Formula & Symmetry & System & Theory & Calculated E$_g$ [eV] \\
\hline
monoclinic Rb$_4$HCl$_2$Br & #10 & ε_[100] = -0.5%, uniaxial & hybrid DFT (HSE06) & 4.46 \\